Crystal; Space group; expt.; Method; Remark; Result
trigonal calcium iodide (0001)/trigonal AgScSe2(0001) heterointerface; -; -; r²SCAN+rVV10 with HSE06 band edges; -; "valence band offset ΔE_v (positive if lower in AgScSe2) -3.27 eV; conduction band offset ΔE_c (positive if lower in AgScSe2) -0.346 eV"
hexagonal AuSn(10-10) deposited on emplectite BiCuS2(001); -; -; r²SCAN+rVV10; -; "shortest interatomic distance across the interface 2.55 angstrom; interfacial dipole energy -0.446 eV"
YCu2Ge2; #139; -; r2SCAN meta-GGA; -; mean atomic volume 16.7 Å³ per atom
fcc gold(100) deposited on CaFe2O4-type strontium indate (100); -; -; r²SCAN+rVV10; -; "shortest interatomic distance across the interface 2.17 angstrom; interfacial dipole energy 0.0586 eV"
fcc aluminum(100) deposited on orthorhombic calcium zirconate (010); -; -; r²SCAN+rVV10; this method failed a lab check: work of separation; interfacial work of separation 1.38 J m-2
tetragonal tantalum tetratelluride (110) deposited on rhombohedral strontium cyanamide (01-12), fit 2; -; -; r²SCAN+rVV10; this method failed a lab check: work of separation; interfacial work of separation 0.229 J m-2
CuCdGaS3(11-2) surface; #8; -; r2SCAN meta-GGA; -; surface energy 0.54 J m-2
monolayer lanthanum oxychloride stacked on monolayer bismuth selenide; -; -; r²SCAN+rVV10 with HSE06 band edges; -; conduction band offset ΔE_c (positive if lower in Bi2Se3) 3.25 eV
ruthenium aluminide (110) coating on aluminum fluoride (11−20); -; -; r²SCAN+rVV10; this method failed a lab check: a work of adhesion's change between two substrates; "interfacial work of separation 0.360 J m-2; interfacial work of adhesion (bounded above by 2γ of the metal) 0.359 J m-2; wetting angle 150 deg"
fcc gold(100) deposited on cubic magnesium sulfide (100); -; -; r²SCAN+rVV10 with HSE06 band edges; this method failed a lab check: a barrier's change between two metals on one substrate; "φ_Bn 2.00 eV; φ_Bp 1.83 eV"
interface of Cd0.4375Zn0.5625Se with Zn0.6875Cd0.3125S0.3125Se0.6875, pseudomorphic on Zn0.625Cd0.375Se(001); -; -; HSE06 with spin–orbit coupling; -; "conduction band offset ΔE_c (positive if lower in Cd0.4375Zn0.5625Se) 0.132 eV; valence band offset ΔE_v (positive if lower in Zn0.6875Cd0.3125S0.3125Se0.6875) 0.0759 eV; calculated E_g(Cd0.4375Zn0.5625Se) 1.80 eV; calculated E_g(Zn0.6875Cd0.3125S0.3125Se0.6875) 2.01 eV"
fcc aluminum(111) deposited on cubic rubidium sulfide (111); -; -; r²SCAN+rVV10; this method failed a lab check: work of separation; interfacial work of separation 0.420 J m-2
Fm-3m TiC(100) on F-43m AlAs(110); -; -; r²SCAN+rVV10; -; "shortest interatomic distance across the interface 1.95 angstrom; interfacial dipole energy 0.282 eV"
cubic silicon(100)/hexagonal zinc oxide (11-20) heterointerface; -; the interface of ZnO with Si: valence band offset = 3.37 eV (Si's edge is the higher, film, B-doped hydrogenated microcrystalline Si on Al-doped ZnO, corrected for band bending, hard X-ray photoelectron spectroscopy); r²SCAN+rVV10 with HSE06 band edges; -; "valence band offset ΔE_v (positive if lower in ZnO) 2.27 eV; conduction band offset ΔE_c (positive if lower in ZnO) 0.865 eV"
I-4m2 KGa3(112) on I4/mmm Sr2TiO4(001); -; -; r²SCAN+rVV10; -; "interfacial work of separation 0.608 J m-2; shortest interatomic distance across the interface 1.85 angstrom; interfacial dipole energy 1.82 eV"
orthorhombic lanthanum scandate (100) deposited on cubic copper(I) bromide (110); -; -; r²SCAN+rVV10; -; "interfacial work of separation 1.05 J m-2; shortest interatomic distance across the interface 1.86 angstrom; interfacial dipole energy 0.198 eV"
a-Al2O3/iridium trisilicide interface; -; -; r2SCAN meta-GGA; a learned potential made the glass; "Φ_m of the separated electrode 4.72 eV; unrelaxed work of separation 1.57 J m-2"
LuCoSn; #62; -; r2SCAN meta-GGA; -; bulk modulus B_0 81 GPa
Fm-3m Au(100) on P4/mmm FePt(100), fit 2; -; -; r²SCAN+rVV10; -; "interfacial work of separation 2.95 J m-2; shortest interatomic distance across the interface 2.58 angstrom; contact potential across the interface 1.21 eV"
monolayer ZrSeS stacked on monolayer zirconium diselenide; -; -; HSE06 with r²SCAN's spin-orbit shift; -; "calculated E_g(ZrSe2) 1.08 eV; calculated E_g(ZrSeS) 1.38 eV"
WFeB; Pnma; -; r2SCAN meta-GGA; -; magnetic moment 0.00 μ_B/atom
bcc niobium(110) deposited on orthorhombic yttrium borate (100); -; -; r²SCAN+rVV10; -; "shortest interatomic distance across the interface 2.14 angstrom; interfacial dipole energy 2.38 eV"
monolayer yttrium oxyiodide stacked on monolayer MgPSe3; -; -; HSE06 with r²SCAN's spin-orbit shift; -; "calculated E_g(MgPSe3) 3.04 eV; calculated E_g(YOI) 4.44 eV"
tetragonal La2Pd2O5(100) deposited on tetragonal copper indium diselenide (101); -; -; r²SCAN+rVV10; -; "interfacial work of separation 1.18 J m-2; shortest interatomic distance across the interface 2.06 angstrom; interfacial dipole energy -1.52 eV"